1. B2 PdAl: r2SCAN+D3(BJ)-ATM+SOC DOS within ~0.4 eV of E$_{F}$ 0.321 states/eV per atom